Calculated properties

When tetragonal SrCoGa₅ (No. 123) is calculated with DFT (LDA), the density of states within about 0.4 eV of the Fermi energy is 0.437 states/eV per atom.
When a neutral C vacancy (site 3 of 3) in Ge7Si2C3 (Cm) (36-atom cell, from the pure elements) is calculated with r²SCAN+SOC (remark: doubtful: it includes the strain energy of another functional's geometry), the E_form is -0.3 eV.